Calculated properties

PBE0@PBE predicts that In4Se3S (space group P3m1) (+6.75% shear strain between [11-20] and [0001]) has a computed band gap of 1.80 eV.
r2SCAN predicts that orthorhombic AlCu₂Ti₃ (space group Pmmn) has a computed band gap of 0.00 eV.
HSE06@PBE predicts that wurtzite ZnS (space group P63mc) (+2.4% uniaxial strain along [11-20]) has a computed band gap of 3.37 eV. Experimentally, unstrained ZnS (2H, P63mc) has a band gap of 3.91 eV (2 K, gap at Gamma).
BLYP predicts that rhombohedral SnCo₂CaO₆ (space group R32) (remark: doubtful: the gap is so narrow that the bands may be crossed or inverted) has a computed band gap of 0.10 eV.